Crystal; Space group; Method; Total magnetic moment per atom [Bohr magnetons per atom]
Sr4Te3; R-3m; optB86b-vdW; 0.00
ZrTe4; P4/mcc; r2SCAN meta-GGA; 0.00
I-copper tungsten sulfide; -; r2SCAN+D4; 0.00
Tl8S3Cl2; C2/m; r2SCAN+rVV10; 0.00
RaMg2(AsO4)2; R-3; r2SCAN meta-GGA; 0.00
Ti4NbIn3; I4/mmm; r2SCAN meta-GGA; 0.00
zinc-blende gallium(III) nitride; -; r2SCAN+rVV10; 0.00
CaTaN2; R-3m; r2SCAN meta-GGA; 0.00